Calculations on yttrium palladium phosphide (YPdP) in P63/mmc with vdW-DF3-opt2 yield an elastic constant C44 of 45.31 GPa, a Poisson's ratio (Voigt–Reuss–Hill average) of 0.320, a longitudinal acoustic velocity (polycrystalline average) of 5.270 km/s, a speed of sound (shear waves, polycrystal) of 2.710 km/s and a θD from elastic constants of 341.1 K. Calculations on Cd2La3In intermetallic in P4/mmm with SevenNet-0 (machine-learned potential) yield an elastic constant C44 of 13.36 GPa and a Poisson's ratio (Voigt–Reuss–Hill average) of 0.426. With PET-OMAD-S (machine-learned potential), we obtain for hafnium niobium carbide (HfNbC2) in P4/mmm an elastic constant C44 of 123.4 GPa, a Poisson's ratio (Voigt–Reuss–Hill average) of 0.239, a longitudinal acoustic velocity (polycrystalline average) of 6.639 km/s, a speed of sound (shear waves, polycrystal) of 3.885 km/s and a θD from elastic constants of 567.1 K. Calculations on barium copper antimonide (BaCuSb) in P-6m2 with r2SCAN yield an elastic constant C44 of 26.63 GPa, a Poisson's ratio (Voigt–Reuss–Hill average) of 0.235, a longitudinal acoustic velocity (polycrystalline average) of 3.855 km/s, a speed of sound (shear waves, polycrystal) of 2.269 km/s and a θD from elastic constants of 243.1 K. With PET-MAD-S 1.6 (machine-learned potential), we obtain for scandium zinc germanide (Sc3Zn2Ge) in P-3m1 an elastic constant C44 of 33.28 GPa, a Poisson's ratio (Voigt–Reuss–Hill average) of 0.293, a longitudinal acoustic velocity (polycrystalline average) of 4.995 km/s, a speed of sound (shear waves, polycrystal) of 2.704 km/s and a θD from elastic constants of 339.6 K. With PET-OMAD-S (machine-learned potential), we obtain for LaAuAl6 intermetallic in P4/mmm an elastic constant C44 of 31.36 GPa, a Poisson's ratio (Voigt–Reuss–Hill average) of 0.335, a longitudinal acoustic velocity (polycrystalline average) of 4.690 km/s, a speed of sound (shear waves, polycrystal) of 2.339 km/s and a θD from elastic constants of 289.4 K. With PBEsol, we obtain for MgScRu in P-62m an elastic constant C44 of 43.49 GPa, a Poisson's ratio (Voigt–Reuss–Hill average) of 0.363, a longitudinal acoustic velocity (polycrystalline average) of 5.168 km/s, a speed of sound (shear waves, polycrystal) of 2.397 km/s and a θD from elastic constants of 310.2 K. With PET-MAD-S 1.6 (machine-learned potential), we obtain for Sr2PtPd3 intermetallic in R-3m an elastic constant C44 of 31.40 GPa, a Poisson's ratio (Voigt–Reuss–Hill average) of 0.327, a longitudinal acoustic velocity (polycrystalline average) of 3.849 km/s, a speed of sound (shear waves, polycrystal) of 1.953 km/s and a θD from elastic constants of 239.3 K. Calculations on Mg3Rh2CuIn3 intermetallic in P-62m with PET-OMat-S (machine-learned potential) yield an elastic constant C44 of 42.66 GPa, a Poisson's ratio (Voigt–Reuss–Hill average) of 0.316, a longitudinal acoustic velocity (polycrystalline average) of 4.319 km/s, a speed of sound (shear waves, polycrystal) of 2.242 km/s and a θD from elastic constants of 284.9 K. Calculations on copper thallium aluminum sulfide (Cu2TlAlS4) in I-42m with PBEsol yield an elastic constant C44 of 38.22 GPa, a Poisson's ratio (Voigt–Reuss–Hill average) of 0.338, a longitudinal acoustic velocity (polycrystalline average) of 4.733 km/s, a speed of sound (shear waves, polycrystal) of 2.340 km/s and a θD from elastic constants of 289.2 K. With GFN1-xTB (tight binding), we obtain for ordered Ga0.8Al0.2P in I-4m2 an elastic constant C44 of 49.64 GPa, a Poisson's ratio (Voigt–Reuss–Hill average) of 0.263, an empirically estimated Vickers hardness of 5.845 GPa, a longitudinal acoustic velocity (polycrystalline average) of 5.923 km/s, a speed of sound (shear waves, polycrystal) of 3.357 km/s and a θD from elastic constants of 395.0 K. With PET-OMat-S (machine-learned potential), we obtain for SrNiCu2 intermetallic in R3m an elastic constant C44 of 12.97 GPa, a Poisson's ratio (Voigt–Reuss–Hill average) of 0.308, a longitudinal acoustic velocity (polycrystalline average) of 4.032 km/s, a speed of sound (shear waves, polycrystal) of 2.125 km/s and a θD from elastic constants of 263.0 K. Calculations on TaNbMoPd intermetallic in F-43m with PBEsol yield an elastic constant C44 of 84.52 GPa, an unscreened plasma energy averaged over polarisation directions of 5.707 eV, a ρ0λ averaged over transport directions of 6.452 10⁻¹⁶ Ω m², a Poisson's ratio (Voigt–Reuss–Hill average) of 0.385, a longitudinal acoustic velocity (polycrystalline average) of 4.982 km/s and a speed of sound (shear waves, polycrystal) of 2.155 km/s. With SevenNet-0 (machine-learned potential), we obtain for CoPb2 intermetallic in I4/mcm an elastic constant C44 of 16.48 GPa, a Poisson's ratio (Voigt–Reuss–Hill average) of 0.374, a longitudinal acoustic velocity (polycrystalline average) of 2.808 km/s, a speed of sound (shear waves, polycrystal) of 1.259 km/s and a θD from elastic constants of 152.1 K. With PET-MAD-S 1.6 (machine-learned potential), we obtain for LaTi2Ir2 in I4/mmm an elastic constant C44 of 21.01 GPa, a Poisson's ratio (Voigt–Reuss–Hill average) of 0.360, a longitudinal acoustic velocity (polycrystalline average) of 4.039 km/s, a speed of sound (shear waves, polycrystal) of 1.887 km/s and a θD from elastic constants of 232.6 K. Calculations on silver zirconium chloride (Ag2ZrCl6) in R-3 with PET-MAD-S 1.6+D3(BJ) (machine-learned potential) yield an elastic constant C44 of 7.13 GPa, a Poisson's ratio (Voigt–Reuss–Hill average) of 0.348, a longitudinal acoustic velocity (polycrystalline average) of 2.805 km/s, a speed of sound (shear waves, polycrystal) of 1.353 km/s and a θD from elastic constants of 156.0 K. Calculations on In4GaAs3Sb2 in R3m with SOGGA yield an elastic constant C44 of 21.28 GPa, a Poisson's ratio (Voigt–Reuss–Hill average) of 0.312, an empirically estimated Vickers hardness of 3.375 GPa, a longitudinal acoustic velocity (polycrystalline average) of 3.804 km/s, a speed of sound (shear waves, polycrystal) of 1.989 km/s and a θD from elastic constants of 214.9 K. Calculations on mercury tin nitride (HgSnN2) in I-42d with optB88-vdW yield an elastic constant C44 of 59.55 GPa, a Poisson's ratio (Voigt–Reuss–Hill average) of 0.329, a longitudinal acoustic velocity (polycrystalline average) of 4.309 km/s, a speed of sound (shear waves, polycrystal) of 2.178 km/s and a θD from elastic constants of 283.1 K. Calculations on calcium lutetium sulfide (Ca2LuS3) in P-3m1 with PET-OMat-S (machine-learned potential) yield an elastic constant C44 of 55.88 GPa, a Poisson's ratio (Voigt–Reuss–Hill average) of 0.223, a longitudinal acoustic velocity (polycrystalline average) of 5.308 km/s, a speed of sound (shear waves, polycrystal) of 3.170 km/s and a θD from elastic constants of 374.1 K. Calculations on Cd7S2Te5 in R3m with PET-MAD-S 1.6 (machine-learned potential) yield an elastic constant C44 of 11.36 GPa, a Poisson's ratio (Voigt–Reuss–Hill average) of 0.355, a longitudinal acoustic velocity (polycrystalline average) of 3.307 km/s, a speed of sound (shear waves, polycrystal) of 1.566 km/s and a θD from elastic constants of 164.9 K. With PET-MAD-S 1.6 (machine-learned potential), we obtain for RbBiSeTe in R3m an elastic constant C44 of 19.44 GPa, a Poisson's ratio (Voigt–Reuss–Hill average) of 0.271, a longitudinal acoustic velocity (polycrystalline average) of 2.941 km/s, a speed of sound (shear waves, polycrystal) of 1.649 km/s and a θD from elastic constants of 165.8 K. With LDA, we obtain for InGaSTe in P-3m1 an elastic constant C44 of 12.28 GPa and a Poisson's ratio (Voigt–Reuss–Hill average) of 0.275. Calculations on BaCuZnIn intermetallic in R3m with PET-OMAD-S (machine-learned potential) yield an elastic constant C44 of 9.05 GPa, a Poisson's ratio (Voigt–Reuss–Hill average) of 0.358, a longitudinal acoustic velocity (polycrystalline average) of 3.154 km/s, a speed of sound (shear waves, polycrystal) of 1.485 km/s and a θD from elastic constants of 169.1 K. Calculations on Ba2CaSbBr2Cl in P4/mmm with PET-OMAD-S (machine-learned potential) yield an elastic constant C44 of 9.08 GPa, a Poisson's ratio (Voigt–Reuss–Hill average) of 0.269, a longitudinal acoustic velocity (polycrystalline average) of 3.488 km/s, a speed of sound (shear waves, polycrystal) of 1.961 km/s and a θD from elastic constants of 191.9 K.